Calculated properties

Within GGA-PBEsol, ordered Cs0.5K0.5NbO3 (space group Amm2) is found to have an εs of 81.